Computed values

Crystal	Case	Functional	Remark	Result
ZrO₂ with vanadium on 12.5% of its cation sites and charge-compensating vacancies on 3.12% of its cation sites, in the polar orthorhombic Pca2_1 phase	stress-free, one quasi-random Zr27V4O64 cell, single domain, axis 1 the long one and 3 along the polarization as counted from fluorite	r²SCAN+rVV10	-	e33^clamped-ion 0.53 C/m²; e33 (internal-strain contribution) -1.96 C/m²; clamped-ion elastic modulus C33 420 GPa
strontium-doped ZrO₂ in the polar Pca2_1 phase, Sr on 3.12% of cation sites with compensating V_O on 1.56% of O sites	(111) film at -3% biaxial strain, one quasi-random Zr31SrO63 cell, single domain, axis 1 the long one and 3 along the polarization as counted from fluorite	r²SCAN+rVV10	-	e33^clamped-ion 0.60 C/m²; e33 (internal-strain contribution) -3.60 C/m²; clamped-ion elastic modulus C33 440 GPa
polar orthorhombic (space group No. 29) HfO₂ co-substituted with Gd (6.25% of cation sites) and Ti (3.12% of cation sites) plus compensating O-site vacancies (1.56% of O sites)	stress-free, one quasi-random Hf29Gd2TiO63 cell, single domain, axis 1 the long one and 3 along the polarization as counted from fluorite	r²SCAN+rVV10	-	e33^clamped-ion 0.57 C/m²; e33 (internal-strain contribution) -1.75 C/m²; clamped-ion elastic modulus C33 445 GPa
polar orthorhombic (Pca21) ZrO2 with Sn on 18.8% of the cation sites	stress-free, one quasi-random Zr26Sn6O64 cell, single domain, axis 1 the long one and 3 along the polarization as counted from fluorite	r²SCAN+rVV10	-	e33^clamped-ion 0.57 C/m²; e33 (internal-strain contribution) -3.40 C/m²; clamped-ion elastic modulus C33 424 GPa
gallium-doped Hf₀.₅Zr₀.₅O₂ in the polar Pca2_1 phase, Ga on 6.25% of cation sites with compensating V_O on 1.56% of O sites	(111) film at 0% biaxial strain, one quasi-random Hf15Zr15Ga2O63 cell, single domain, axis 1 the long one and 3 along the polarization as counted from fluorite	r²SCAN+rVV10	-	e33^clamped-ion 0.58 C/m²; e33 (internal-strain contribution) -1.87 C/m²; clamped-ion elastic modulus C33 444 GPa
lutetium-doped ZrO₂ in the polar Pca2_1 phase, Lu on 6.25% of cation sites with compensating V_O on 1.56% of O sites	(111) film at -2% biaxial strain, one quasi-random Zr30Lu2O63 cell, single domain, axis 1 the long one and 3 along the polarization as counted from fluorite	r²SCAN+rVV10	-	e33^clamped-ion 0.62 C/m²; e33 (internal-strain contribution) -2.57 C/m²; clamped-ion elastic modulus C33 439 GPa
wz-AlN:Zn,V with 4.17% Zn and 2.08% V as percentages of all cation sites	stress-free, one quasi-random Al45Zn2VN48 cell, single domain	r²SCAN+rVV10	-	e33^clamped-ion -0.48 C/m²; e33 (internal-strain contribution) 1.98 C/m²; clamped-ion elastic modulus C33 466 GPa
wurtzite GaN with Lu on 33.3% of the cation sites	(0001) film at -3% biaxial strain, one quasi-random Ga32Lu16N48 cell, single domain	r²SCAN+rVV10	-	e33^clamped-ion -0.97 C/m²; e33 (internal-strain contribution) 1.85 C/m²; clamped-ion elastic modulus C33 386 GPa
wurtzite-type Al₀.₆₇Sc₀.₃₃N with indium substituted on 16.7% of the cation sites	stress-free, one quasi-random Al24Sc16In8N48 cell, single domain	r²SCAN+rVV10	-	e33^clamped-ion -0.60 C/m²; e33 (internal-strain contribution) 2.87 C/m²; clamped-ion elastic modulus C33 346 GPa
wurtzite-type Al₀.₇₅Sc₀.₂₅N with yttrium substituted on 4.17% of the cation sites	stress-free, one quasi-random Al34Sc12Y2N48 cell, single domain	r²SCAN+rVV10	-	e33^clamped-ion -0.50 C/m²; e33 (internal-strain contribution) 2.75 C/m²; clamped-ion elastic modulus C33 377 GPa
polar Pca2₁ phase of ZrO₂ with 12.5 cat.% Sc and 12.5 cat.% Ta	stress-free, one quasi-random Zr24Sc4Ta4O64 cell, single domain, axis 1 the long one and 3 along the polarization as counted from fluorite	r²SCAN+rVV10	-	e33^clamped-ion 0.66 C/m²; e33 (internal-strain contribution) -2.31 C/m²; clamped-ion elastic modulus C33 430 GPa
w-GaN:Sc with Sc at 41.7% of cation sites, filling adjacent (0001) cation layers successively	stress-free, Ga28Sc20N48 cell, single domain	r²SCAN+rVV10	-	e33^clamped-ion -0.93 C/m²; e33 (internal-strain contribution) 2.03 C/m²; clamped-ion elastic modulus C33 348 GPa
wurtzite AlN with Ca on 16.7% of the cation sites and Ta on 8.33% of the cation sites	stress-free, one quasi-random Al36Ca8Ta4N48 cell, single domain	r²SCAN+rVV10	-	e33^clamped-ion -0.48 C/m²; e33 (internal-strain contribution) 2.13 C/m²; clamped-ion elastic modulus C33 397 GPa
wz-AlN:Ca,Ge with 12.5% Ca and 12.5% Ge as percentages of all cation sites	stress-free, one quasi-random Al36Ca6Ge6N48 cell, single domain	r²SCAN+rVV10	-	e33^clamped-ion -0.46 C/m²; e33 (internal-strain contribution) 1.80 C/m²; clamped-ion elastic modulus C33 427 GPa
calcium-doped HfO₂ in the polar Pca2_1 phase, Ca on 6.25% of cation sites with compensating V_O on 3.12% of O sites	(111) film at +2% biaxial strain, one quasi-random Hf30Ca2O62 cell, single domain, axis 1 the long one and 3 along the polarization as counted from fluorite	r²SCAN+rVV10	-	e33^clamped-ion 0.51 C/m²; e33 (internal-strain contribution) -1.56 C/m²; clamped-ion elastic modulus C33 418 GPa
wurtzite-type AlN with boron substituted on 8.33% of the cation sites	(0001) film at -2% biaxial strain, one quasi-random Al44B4N48 cell, single domain	r²SCAN+rVV10	-	e33^clamped-ion -0.55 C/m²; e33 (internal-strain contribution) 1.48 C/m²; clamped-ion elastic modulus C33 536 GPa
wurtzite-type GaN with erbium substituted on 33.3% of the cation sites	stress-free, one quasi-random Ga32Er16N48 cell, single domain	r²SCAN+rVV10	-	e33^clamped-ion -0.81 C/m²; e33 (internal-strain contribution) 2.61 C/m²; clamped-ion elastic modulus C33 345 GPa
polar orthorhombic (Pca21) ZrO2 with Ti on 6.25% of the cation sites	(111) film at 0% biaxial strain, one quasi-random Zr30Ti2O64 cell, single domain, axis 1 the long one and 3 along the polarization as counted from fluorite	r²SCAN+rVV10	-	e33^clamped-ion 0.67 C/m²; e33 (internal-strain contribution) -2.84 C/m²; clamped-ion elastic modulus C33 427 GPa
wurtzite ZnO with Li on 16.7% of the cation sites and In on 16.7% of the cation sites	stress-free, one quasi-random Zn32Li8In8O48 cell, single domain	r²SCAN+rVV10	-	e33^clamped-ion -0.47 C/m²; e33 (internal-strain contribution) 2.69 C/m²; clamped-ion elastic modulus C33 279 GPa
wurtzite-type AlN with antimony substituted on 25% of the cation sites	stress-free, one quasi-random Al36Sb12N48 cell, single domain	r²SCAN+rVV10	-	e33^clamped-ion -0.78 C/m²; e33 (internal-strain contribution) 0.96 C/m²; clamped-ion elastic modulus C33 393 GPa
wurtzite-type GaN with neodymium substituted on 8.33% of the cation sites	stress-free, one quasi-random Ga44Nd4N48 cell, single domain	r²SCAN+rVV10	-	e33^clamped-ion -0.91 C/m²; e33 (internal-strain contribution) 1.87 C/m²; clamped-ion elastic modulus C33 419 GPa
wurtzite AlN with In on 8.33% of the cation sites	(0001) film at 0% biaxial strain, one quasi-random Al44In4N48 cell, single domain	r²SCAN+rVV10	-	e33^clamped-ion -0.48 C/m²; e33 (internal-strain contribution) 1.92 C/m²; clamped-ion elastic modulus C33 462 GPa
wurtzite-type Zn₀.₆₇Mg₀.₃₃O with calcium substituted on 4.17% of the cation sites	stress-free, one quasi-random Zn30Mg16Ca2O48 cell, single domain	r²SCAN+rVV10	-	e33^clamped-ion -0.47 C/m²; e33 (internal-strain contribution) 2.02 C/m²; clamped-ion elastic modulus C33 282 GPa
wurtzite-type Al₀.₆₇Sc₀.₃₃N with boron substituted on 16.7% of the cation sites	(0001) film at -2% biaxial strain, one quasi-random Al24Sc16B8N48 cell, single domain	r²SCAN+rVV10	-	e33^clamped-ion -0.55 C/m²; e33 (internal-strain contribution) 2.32 C/m²; clamped-ion elastic modulus C33 410 GPa
wurtzite-type AlN with lanthanum substituted on 16.7% of the cation sites	(0001) film at +3% biaxial strain, one quasi-random Al40La8N48 cell, single domain	r²SCAN+rVV10	-	e33^clamped-ion -0.49 C/m²; e33 (internal-strain contribution) 2.18 C/m²; clamped-ion elastic modulus C33 366 GPa
wz-GaN:Mg,Si with 8.33% Mg and 8.33% Si as percentages of all cation sites	(0001) film at -2% biaxial strain, one quasi-random Ga40Mg4Si4N48 cell, single domain	r²SCAN+rVV10	-	e33^clamped-ion -0.86 C/m²; e33 (internal-strain contribution) 1.43 C/m²; clamped-ion elastic modulus C33 500 GPa
polar Pca2₁ phase of ZrO₂ with 3.12 cat.% Sc and 3.12 cat.% Nb	stress-free, one quasi-random Zr30ScNbO64 cell, single domain, axis 1 the long one and 3 along the polarization as counted from fluorite	r²SCAN+rVV10	-	e33^clamped-ion 0.66 C/m²; e33 (internal-strain contribution) -2.33 C/m²; clamped-ion elastic modulus C33 424 GPa
gadolinium-doped HfO₂ in the polar Pca2_1 phase, Gd on 12.5% of cation sites with compensating V_O on 3.12% of O sites	(001) film at -2% biaxial strain, one quasi-random Hf28Gd4O62 cell, single domain, axis 1 the long one and 3 along the polarization as counted from fluorite	r²SCAN+rVV10	functionals disagree widely	e33^clamped-ion 0.53 C/m²; e33 (internal-strain contribution) -1.04 C/m²
wurtzite GaN with Sc on 50% of the cation sites	(0001) film at +3% biaxial strain, one quasi-random Ga24Sc24N48 cell, single domain	r²SCAN+rVV10	-	e33^clamped-ion -0.49 C/m²; e33 (internal-strain contribution) 4.75 C/m²; clamped-ion elastic modulus C33 301 GPa
wz-AlN:Mg,Hf with 8.33% Mg and 8.33% Hf as percentages of all cation sites	(0001) film at +2% biaxial strain, one quasi-random Al40Mg4Hf4N48 cell, single domain	r²SCAN+rVV10	-	e33^clamped-ion -0.32 C/m²; e33 (internal-strain contribution) 2.76 C/m²; clamped-ion elastic modulus C33 397 GPa
wurtzite-type AlN with gadolinium substituted on 16.7% of the cation sites	stress-free, one quasi-random Al40Gd8N48 cell, single domain	r²SCAN+rVV10	-	e33^clamped-ion -0.54 C/m²; e33 (internal-strain contribution) 2.12 C/m²; clamped-ion elastic modulus C33 410 GPa
dysprosium-doped HfO₂ in the polar Pca2_1 phase, Dy on 12.5% of cation sites with compensating V_O on 3.12% of O sites	stress-free, one quasi-random Hf28Dy4O62 cell, single domain, axis 1 the long one and 3 along the polarization as counted from fluorite	r²SCAN+rVV10	-	e33^clamped-ion 0.50 C/m²; e33 (internal-strain contribution) -1.25 C/m²; clamped-ion elastic modulus C33 433 GPa